DFT results

SnCdMg$_{4}$S$_{6}$ in P2/m, #10 was studied in HSE06, where its D$_{calc}$ equals 3.752 g/cc, its ⟨d$_{NN}$⟩ equals 2.634 Å, its cell parameter a equals 6.526 Å, its lattice constant b equals 3.772 Å, its cell parameter along the c axis equals 9.362 Å and its interaxial angle β in the conventional cell equals 90.11 deg.